DFT results

A surface Hf atom (bonded to 4 O, and to O of the adsorbate; 0.8 Å below the adsorbate-free surface's top heavy atom) beside intact adsorbed HCOOH on bare monoclinic-phase HfO₂ (001) substrate (surface coverage 0.95 nm⁻²) was studied in HSE06 ΔSCF on r2SCAN+rVV10 geometries (remark: its lab check passed, but had no case like this; the surface is metastable, as it has a lower form; at best metastable, as a reacted form is lower; a bond of the surface opens; less sure for a transition metal in a compound), where its core-level Hf 4f7/2 binding-energy shift (relative to the substrate's own line) equals -0.15 eV.